First-principles data

Calculations on Al2 Ga3 N2 P3 [Cm] with HSE yield a calculated smallest direct gap of 0.927 eV.